Simulation summary

Co(acac)2 adsorbed on bare Cu(111), coverage 0.67 per nm², intact by rev-vdW-DF2 → shortest Co-Cu bond length between adsorbate and surface 2.66 angstrom